DFT results

Rb2AgAlI6 in Fm-3m by PBEsol+D3(BJ) → formation energy -1.30 eV/atom